Calculated properties

At the r2SCAN ΔSCF on r2SCAN+rVV10 geometries level, an N atom (bonded to N and C, and to Si of the surface) of intact adsorbed benzotriazole on dried non-crystalline SiO$_{2}$ with strained, surface-exposed Si and free OH at an areal density of 1.4 nm⁻² (surface coverage 0.69 nm⁻²) (remark: not checked against measurements; one small patch, and a learned potential made the glass; the surface is metastable, as it has a lower form) shows a core-level N 1s binding-energy shift (relative to N bonded to N and C in gaseous benzotriazole) of 2.38 eV, an initial-state part of the N 1s shift (relative to N bonded to N and C in gaseous benzotriazole) of 3.32 eV and a final-state (screening) part of the N 1s shift (relative to N bonded to N and C in gaseous benzotriazole) of -0.94 eV.

According to HSE06 ΔSCF on r2SCAN geometries, a defect pair of Ge replacing Si and a vacancy on the Si sublattice in beta-trisilicon tetranitride (charge -2, on the N site with 3 Si at 1.73 Å, atom: N with 1 N at 1.49 Å, 1 Si at 1.76 Å and 1 Ge at 1.80 Å, part of the defect) (remark: such values missed their lab check) has a N 1s XPS chemical shift vs. the mean of all nitrogen sites in the defect-free crystal of 0.21 eV.

According to r2SCAN ΔSCF, a defect pair of Si replacing Hf and interstitial N in m-hafnium(IV) oxide (charge +3, atom: N with 3 O at 1.37 to 1.44 Å, 1 Si at 1.87 Å and 1 Hf at 2.76 Å, part of the defect) (remark: such values missed their lab check) has a N 1s BE shift referenced to the nitrogen-on-oxygen defect with charge -1 of 10.59 eV, an initial-state N 1s binding-energy shift with respect to the N_O defect with charge -1 of 9.87 eV and a final-state contribution to the N 1s core-level shift relative to N on the O site in charge state -1 of 0.72 eV.

According to RPBE ΔSCF on r2SCAN+rVV10 geometries, an N atom (in C2H6N; bonded to 2 C, and to Ir of the surface) of reacted ZrCp(NMe2)3 (split into C9H17N2Zr (on Ir) and C2H6N (on Ir)) on bare Ir(111) (coverage 0.98 per nm²) (remark: not checked against measurements; other products may be lower) has a N 1s BE shift (adsorbate-free surface WF added, ref. N bonded to 2 C and Zr in ZrCp(NMe2)3 gas) of 0.41 eV.

At the PBEsol ΔSCF on HSE06 geometries level, an N atom (bonded to 3 Si at 1.70 to 1.80 Å; 5.7 Å into the amorphous Si3N4 from the interface) in a stack of SiO2 on Si3N4 (remark: atoms' shifts narrowly missed their lab check; one small model of the interface) shows a N 1s binding energy shift relative to the average inside the amorphous Si$_{3}$N$_{4}$ of -0.30 eV, a N 1s XPS shift (initial-state part, referenced to the average peak position inside the amorphous Si$_{3}$N$_{4}$ film) of -0.34 eV and a total minus initial-state N 1s core-level shift (both relative to the mean line inside the amorphous Si$_{3}$N$_{4}$) of 0.04 eV.

At the HSE06 ΔSCF on r2SCAN+rVV10 geometries level, an N atom (bonded to 2 H and C, and to Al of the surface) of intact adsorbed BuNH2 on amorphous Al$_{2}$O$_{3}$ surface at a coverage of 7.2 OH per nm² (surface coverage 0.90 nm⁻²) (remark: not checked against measurements; one small patch, and a learned potential made the glass; the surface is metastable, as it has a lower form) shows a core-level N 1s binding-energy shift (relative to N bonded to 2 H and C in gaseous BuNH2) of 1.30 eV.

At the HSE06 ΔSCF on r2SCAN geometries level, a defect pair of N replacing O and a vacancy on the O sublattice in hafnium(IV) silicate (space group I4$_{1}$/amd) (charge +1, atom: N with 1 Si at 1.63 Å and 2 Hf at 2.15 Å, part of the defect) (remark: such values missed their lab check) shows a N 1s BE shift referenced to the nitrogen-on-oxygen defect with charge -1 of 1.25 eV.

According to r2SCAN ΔSCF, a defect pair of a native C interstitial and interstitial N in 4H-carborundum (space group P6$_{3}$mc) (4H polytype, charge -1, on the C site with 4 Si at 1.89 Å, atom: N with 1 C at 1.45 Å and 2 Si at 1.65 to 1.71 Å, part of the defect) (remark: such values missed their lab check) has a N 1s BE shift referenced to the nitrogen-on-carbon defect with charge +1 of -2.82 eV, an initial-state N 1s binding-energy shift with respect to the N_C defect with charge +1 of -3.15 eV and a final-state contribution to the N 1s core-level shift relative to N on the C site in charge state +1 of 0.33 eV.

According to r2SCAN ΔSCF on r2SCAN+rVV10 geometries, an N atom (in C6H18HfN3; bonded to 2 C and Hf) of the adsorbed product of the step Hf(NMe2)4 → Hf(NMe2)3* + NMe2* on adsorbate-free Rh (111) facet (surface coverage 1.01 nm⁻²) (remark: not checked against measurements; the product may have lower forms; the hole is probably overscreened in this small cell) has a N 1s CLS (reference: N bonded to 2 C and Hf in gaseous Hf(NMe2)4, adsorbate-free surface WF added) of 0.16 eV and a final-state (screening) part of the N 1s shift (relative to N bonded to 2 C and Hf in gaseous Hf(NMe2)4, after adding the adsorbate-free surface's work function) of -1.64 eV.

At the r2SCAN ΔSCF on r2SCAN+rVV10 geometries level, an N atom (in C7H18NSi, which has no bond to the surface; bonded to H, 2 C and Si; donating an H bond to O) of reacted trimethyl(pyrrolidino)silane (turned into C7H18NSi (with H from the slab, with no bond to the surface)) on TiN(111), with a full layer of O in the places of the next N, and H on one O in three (coverage 1.08 per nm²) (remark: not checked against measurements; an idealized termination; other products may be lower; the hole is probably overscreened in this small cell; a charge-transfer final state, so the main line may lie higher) shows a core-level N 1s binding-energy shift (relative to N bonded to 2 C and Si in gaseous SiMe3(NC4H8), after adding the adsorbate-free surface's work function) of 2.04 eV and a final-state (screening) part of the N 1s shift (relative to N bonded to 2 C and Si in gaseous SiMe3(NC4H8), after adding the adsorbate-free surface's work function) of -1.33 eV.

At the PBEsol ΔSCF on HSE06 geometries level, an N atom (bonded to 2 Si at 1.77 to 1.80 Å and 1 Ga at 1.99 Å; 2.7 Å from the defect's centre; 1.3 Å into the amorphous Si3N4 from the interface at the Ga face (0001) of GaN) at an N vacancy (charge +1; 1.5 Å into the amorphous Si3N4 from the interface at the Ga face (0001) of GaN) in a stack of polar-oriented GaN with Si$_{3}$N$_{4}$ overlayers (remark: atoms' shifts narrowly missed their lab check; one small model of the interface; a bond of the stack has broken) shows a ΔBE (N 1s, same atom, with defect minus without) of -1.24 eV, an initial-state N 1s binding energy shift relative to the same atom in the defect-free structure of -0.79 eV and a final-state relaxation contribution to the N 1s BE shift vs. the same atom with no defect of -0.45 eV.

According to HSE06 ΔSCF on r2SCAN geometries, a defect pair of B replacing Ga and F replacing N in gallium mononitride (charge +2, atom: N with 1 B at 1.52 Å and 3 Ga at 2.03 to 2.04 Å, 1.5 Å from the defect) (remark: such values missed their lab check) has a N 1s core-electron binding energy shift (ΔCEBE) relative to the pristine lattice of 1.27 eV.

At the PBEsol ΔSCF on r2SCAN+rVV10 geometries level, an N atom (bonded to 2 C and Ti; N-C 1.43 to 1.44 Å, N-Ti 1.95 Å) of intact adsorbed Ti(NMe2)4 on bare RuAl(110) (coverage 1.00 per nm²) (remark: not checked against measurements) shows a N 1s binding energy shift with respect to N bound to 2 C and one Ti in gas-phase TDMAT (work function of the adsorbate-free surface added) of 0.11 eV.

At the PBEsol ΔSCF on r2SCAN+rVV10 geometries level, an N atom (bonded to 2 C and Zr, and to Ru of the surface; one of 3 alike) of intact adsorbed Zr(NMe2)4 on adsorbate-free Ru (0001) facet (surface coverage 0.99 nm⁻²) (remark: not checked against measurements) shows a N 1s core-electron binding energy shift ΔCEBE relative to N with 2 C and Zr as bonded neighbours in Zr(NMe2)4 vapour, after adding the work function of the surface without the adsorbate of 0.91 eV.

According to PBEsol ΔSCF on r2SCAN+rVV10 geometries, an N atom (in C9H24HfN3; bonded to 2 C and Hf; one of 3 alike) of the adsorbed product of the step N-H* + Hf(NEtMe)4 → N-Hf(NEtMe)3* + HNEtMe on AlN(10-10) with one NH$_{2}$ on each surface Al atom and one H on each surface N atom (surface coverage 1.08 nm⁻²) (remark: not checked against measurements; the product may have lower forms) has a N 1s core-level shift relative to N bonded to 2 C and one Hf in gas-phase Hf(NEtMe)4 of -1.60 eV.

According to PBEsol ΔSCF on HSE06 geometries, an N atom (bonded to 2 Si at 1.64 to 1.68 Å with an angle of 130°; 0.2 Å into the amorphous Si3N4 from the interface) in a stack of Si3N4 on Si(001) (remark: atoms' shifts narrowly missed their lab check; one small model of the interface) has a N 1s binding energy shift relative to the average inside the amorphous Si$_{3}$N$_{4}$ of -2.07 eV, a N 1s XPS shift (initial-state part, referenced to the average peak position inside the amorphous Si$_{3}$N$_{4}$ film) of -1.28 eV and a total minus initial-state N 1s core-level shift (both relative to the mean line inside the amorphous Si$_{3}$N$_{4}$) of -0.79 eV.

According to PBEsol ΔSCF on r2SCAN+rVV10 geometries, an N atom (in C2H6N; bonded to 2 C, and to Ga of the surface) of reacted Ti(NMe2)4 (split into C6H18N3Ti (on O and Zn) and C2H6N (on Ga)) on bare amorphous InGaZnO4 (coverage 0.86 per nm²) (remark: not checked against measurements; one small patch, and a learned potential made the glass; other products may be lower) has a N 1s core-level shift with respect to N bound to 2 C and Ti in gaseous Ti(NMe2)4 of 0.78 eV.

At the PBEsol ΔSCF on HSE06 geometries level, an N atom (bonded to 4 Ga at 1.89 to 2.17 Å; 1.9 Å from the defect's centre; 1.2 Å into the GaN from the interface at the Ga face (0001) of GaN) at a Ga dangling bond (backed by three N) (charge +1; 1.1 Å into the GaN from the interface at the Ga face (0001) of GaN) in a stack of SiO2 on the polar faces of GaN (remark: atoms' shifts narrowly missed their lab check; one small model of the interface) shows an E$_{B}$(N 1s) − ⟨E$_{B}$⟩(N 1s inside defect-free GaN) of 1.00 eV, an initial-state N 1s CLS vs. the mean line of the defect-free GaN interior of 1.18 eV and a N 1s final-state shift vs. the average peak position in the interior of the pristine GaN of -0.18 eV.

According to PBEsol ΔSCF on HSE06 geometries, an N atom (bonded to 3 Ga at 1.91 to 2.00 Å and 1 Al at 1.92 Å; 2.4 Å from the defect's centre; 0.7 Å into the GaN from the interface at the N face (000-1) of GaN) at interstitial H (charge -1; 2.2 Å into the GaN from the interface at the N face (000-1) of GaN) in a stack of Al2O3 on GaN(0001) (remark: atoms' shifts narrowly missed their lab check; one small model of the interface; the glass has partly ordered) has an E$_{B}$(N 1s) − ⟨E$_{B}$⟩(N 1s inside defect-free GaN) of -0.81 eV, an initial-state N 1s CLS vs. the mean line of the defect-free GaN interior of -0.91 eV and a N 1s final-state shift vs. the average peak position in the interior of the pristine GaN of 0.10 eV.